At the r2SCAN+rVV10 level, gadolinium trihydroxide (Gd(OH)₃) (Cmc2₁, #36) shows a mass density of 5.75 g/cm^3, a ΔE vs. competing phases of 35 meV atom⁻¹ and a cohesive energy of the solid of 4.91 eV per atom. Measurements on Gd(OH)3 (P63/m) find a density of 5.56 g/cm³. At the r2SCAN level, hexagonal Laves phase MoBe₂ shows a mass density of 6.09 g/cm^3, a cohesive energy of the solid of 4.74 eV per atom and a density of states at the Fermi energy of 0.32 per eV per atom. Measurements on it find a density of 6.058 g/cm³ (X-ray density). At the r2SCAN+U level, La4Fe3O12 (P2/m) shows a mass density of 6.47 g/cm^3, a ΔE vs. competing phases of 54 meV atom⁻¹ and a density of states at the Fermi energy of 0.03 per eV per atom. At the r2SCAN level, Ba₄Bi₂Te (I4/mmm, #139) shows a mass density of 4.94 g/cm^3, a ΔE vs. competing phases of 314 meV atom⁻¹ and a cohesive energy of the solid of 3.27 eV per atom. At the r2SCAN+rVV10 level, LaPtAu (Pnma) shows a mass density of 13.24 g/cm^3, a ΔE vs. competing phases of -5 meV atom⁻¹, a cohesive energy of the solid of 5.73 eV per atom and a density of states at the Fermi energy of 0.39 per eV per atom. According to r2SCAN, La₃Pd₃Bi₂Sb (Cmc2₁, #36) (no spin) has a mass density of 9.00 g/cm^3, a cohesive energy of the solid of 4.59 eV per atom and a density of states at the Fermi energy of 0.07 per eV per atom. According to r2SCAN, ThUBiN (P4/nmm, #129) has a mass density of 11.71 g/cm^3, a ΔE vs. competing phases of 109 meV atom⁻¹, a cohesive energy of the solid of 5.71 eV per atom and a density of states at the Fermi energy of 0.68 per eV per atom. According to r2SCAN+U+rVV10, Cs2MnCl4F2 (I4/mmm) has a mass density of 3.51 g/cm^3 and a ΔE vs. competing phases of 31 meV atom⁻¹. According to r2SCAN+rVV10, BaAg₂O₄ (P4₂/mmc, #131) has a mass density of 5.47 g/cm^3 and a cohesive energy of the solid of 3.84 eV per atom. According to r2SCAN, CsMnNbSe₄ (I4̄, #82) has a mass density of 4.17 g/cm^3, a ΔE vs. competing phases of 28 meV atom⁻¹ and a cohesive energy of the solid of 4.00 eV per atom. At the HSEsol level, PbSnS₂ (R3̄m, #166) shows a mass density of 6.57 g/cm^3 and a ΔE vs. competing phases of 52 meV atom⁻¹. In the lab, PbSnS2 (teallite, GeS type, Pnma) shows a density of 6.501 g/cm³ (298 K, X-ray diffraction). According to r2SCAN, MnAuF6 (I4/mmm) has a mass density of 4.57 g/cm^3 and a cohesive energy of the solid of 3.44 eV per atom. At the r2SCAN+rVV10 level, NiTa₂Se₄ (P3̄m1, #164) shows a mass density of 9.22 g/cm^3, a ΔE vs. competing phases of 88 meV atom⁻¹, a cohesive energy of the solid of 5.36 eV per atom and a density of states at the Fermi energy of 0.41 per eV per atom. According to r2SCAN, Li2NiGe (F-43m) has a mass density of 5.00 g/cm^3, a ΔE vs. competing phases of 23 meV atom⁻¹, a cohesive energy of the solid of 3.27 eV per atom and a density of states at the Fermi energy of 0.41 per eV per atom. At the r2SCAN level, Ni₂MnAl (I4/mmm, #139) shows a mass density of 6.90 g/cm^3, a ΔE vs. competing phases of -21 meV atom⁻¹, a cohesive energy of the solid of 4.54 eV per atom and a density of states at the Fermi energy of 0.42 per eV per atom. According to LAK, BaCaSi (Pnma, #62) has a mass density of 3.41 g/cm^3 and a ΔE vs. competing phases of 8 meV atom⁻¹.